Computed values

We ran r²SCAN+rVV10 on a reorganized amorphous Si3N4 surface with NH2 and NH terminations after HF adsorption to a coverage of 5.2 nm⁻² (1.16 nm² surface cell) (remark: a rebuilt layer, which a real surface needn't reach; from a provisional projection; one patch of a glass that a learned potential made) and found that its mean ICOHP per H–N bond, added H with 1 N neighbours is -8.94 eV and its avg. H-N bond order from ICOBI, added H on 1 N is 0.86.
When a Zn atom (bonded to 4 O; 2.78 Å from the defect) at an O vacancy (charge +2; the missing O was bonded to 1 Ga and 3 Zn; nearest metals Zn at 1.8 Å, Ga at 2.0 Å, Zn at 2.8 Å, Zn at 2.8 Å and In at 3.5 Å) in underdense amorphous InGaZnO4 of density 5.24 g/cm³ is calculated with r²SCAN (remark: such values missed their lab check; a learned potential made the glass; includes a lasting rearrangement of the glass), the ⁶⁷Zn C_Q is -45.4 MHz and the asymmetry parameter of the nuclear quadrupole interaction is 0.70.
We ran HSE06-D3(BJ)//r²SCAN+rVV10 on the etch step (*Si)SiF3 + HF(g) + NH3(g) → *SiH + NH3(g) + SiF4(g) (HF breaking the last Si-Si back bond, with NH3 as the proton's relay; once the site has reacted with 2 HF) on Si(110) surface with each topmost Si atom bonded to one H atom (1.25 nm² surface cell) (remark: its k-points omit Γ, so the gap may be too wide; may include the relief of strain in an etched pit) and found that its calculated electronic band gap of the thin slab model at the end of the step, including surface states, with any evolved gas removed is 2.55 eV, its highest occupied energy level of the slab relative to vacuum after the reaction step and removal of any gaseous product is -5.59 eV and its lowest unoccupied eigenvalue of the reacted slab, referenced to the vacuum level, with no gas-phase products present is -3.03 eV.
We ran r²SCAN+rVV10 on the etch step (*O)SiCl3 + HCl(g) + H2O(g) → *OH + H2O(g) + SiCl4(g) (HCl breaking the last Si-O back bond, with H2O as the proton's relay; once the site has reacted with 2 HCl) on amorphous SiO2 with 4.1 OH per nm² (at the Si that starts bonded to O at 1.61, Cl at 2.01, Cl at 2.03 and Cl at 2.04 Å, whose 1.61 Å bond breaks, 1.45 nm² cell) (remark: not checked against measurements; a proton is already shared or passed in the adsorbed state; one patch of a glass that a learned potential made; one site of one small amorphous model; the surface is metastable, as it has a lower form) and found that its energy of co-adsorption of both molecules prior to reaction (exothermic negative) is -1.19 eV.